Calculated properties

Calculations on Cu2In2Se3S (C2) with r2SCAN+D3(BJ) yield a volume of 23.3 Å³/atom.
With GAM, we obtain for WMoGeSi3(010) surface (Cmcm) (4.0-Å-thick slab) (remark: doubtful: it includes the strain energy of another functional's geometry) a surface energy of 2.90 J/m2.
With r2SCAN+SOC, we obtain for BaCa2Mg(110) surface (P4mm) (11.6-Å-thick slab) a work function of 2.64 eV.
With DFT-PBEsol, we obtain for the (010) surface of Pb3CdSnTe5 (Cm) (4.5 Å film) a surface energy of 0.22 J/m2.
With BLYP, we obtain for Al2B2N3As (Cm) a density of states within about 0.2 eV of the Fermi level of 0.114 states/eV per atom.
With mBEEF, we obtain for SrAg2GeS4(001) surface (I222) (11.4-Å-thick slab) (remark: doubtful: it includes the strain energy of another functional's geometry) a surface energy of 0.28 J/m2.
Calculations on a sheet of ZrTeHI (R3m) (1-layer slab) with HISS (remark: doubtful) yield an electron affinity of 2.47 eV.
With DFT-HSE06, we obtain for Sr2SnS3(001) surface (C2/c) (7.9-Å-thick slab) an electron affinity of 1.29 eV.
With DFT-r2SCAN, we obtain for MgIr2Sn2(10-10) surface (P-3m1) (11.6-Å-thick slab) a density of states within about 0.2 eV of the Fermi level of 0.443 states/eV per atom.
With PBEsol+DMFT, we obtain for a sheet of NiO2 (P63mc) (1 layer) a calculated band gap of 1.52 eV.
With DFT-r2SCAN, we obtain for a neutral In-on-Pd antisite in Zr2Pd2Ag2InAl (P-4m2) (32-atom cell) a largest shift of a host atom of 0.117 Å.
With rVV10, we obtain for a neutral S-on-Se antisite (site 4 of 8) in TiSn4S2Se8 (P3m1) (45-atom cell, from the pure elements) a formation energy of -0.34 eV.